DD-r2SCANH with spin-orbit coupling predicts that Li2MgSiSe4 (space group Pna21, orthorhombic) has an excess of the least direct gap over the band gap by DD-r2SCANH of 0.00 eV. DD-r2SCANH with spin-orbit coupling predicts that Pb2BiSbO6 (space group R-3, rhombohedral) has an excess of the least direct gap over the band gap by DD-r2SCANH of 0.24 eV. DD-r2SCANH with spin-orbit coupling gives TaOIBr (space group C2/m, monoclinic) an excess of the least direct gap over the band gap by DD-r2SCANH of 0.20 eV. DD-r2SCANH with spin-orbit coupling gives SrCuSF (space group P4/nmm, tetragonal) an excess of the least direct gap over the band gap by DD-r2SCANH of 0.00 eV. DD-r2SCANH with spin-orbit coupling predicts that Ba2MgCl6 (space group Fm-3m, cubic) has an excess of the least direct gap over the band gap by DD-r2SCANH of 0.00 eV. DD-r2SCANH with spin-orbit coupling gives CsAgO2 (space group Cmcm) an excess of the least direct gap over the band gap by DD-r2SCANH of 0.30 eV. DD-r2SCANH gives Cs3Er2Sb3 (space group Cmcm, orthorhombic) (remark: 4f levels left out) an excess of the least direct gap over the band gap by DD-r2SCANH of 0.07 eV. DD-r2SCANH with spin-orbit coupling predicts that Ta2NbBr7 (space group I4/mmm, tetragonal) has an excess of the least direct gap over the band gap by DD-r2SCANH of 0.00 eV.